Compound, Space group, Method, Formation enthalpy [eV/atom]
orthorhombic MgCu₂ZnO₄, "Pmmm, #47", LDA, -1.44